Computed values

Q: What does DFT (r2SCAN) give for grain boundary diffusion of Mg in bcc Mo along the Σ3(111)[1-10] symmetric tilt boundary (remark: this method missed its lab check)?
A: The E<sub>m</sub> of the substitutional Mg–Mo vacancy pair along [1-10] is 1.71 eV, the E<sub>m</sub> of the substitutional Mg–Mo vacancy pair along [11-2] is 1.71 eV, the E<sub>m</sub> of the Mg interstitial/interstitialcy along [1-10] is 1.73 eV and the E<sub>m</sub> of the Mg interstitial/interstitialcy along [11-2] is 1.73 eV.

Q: What does r2SCAN+rVV10 give for a Zr atom (bonded to 4 N, and to O of the surface) of intact adsorbed Zr(NMe2)4 on clean (100) surface of MgO (coverage = 0.71/nm2)?
A: The Zr-N bond length (min) is 2.09 Å, the longest Zr–N bond length is 2.17 Å, the interatomic distance of the Zr-O bond (adsorbate to substrate) is 2.27 Å and the height h above the top non-H atom of the adsorbate-free slab is 2.6 Å.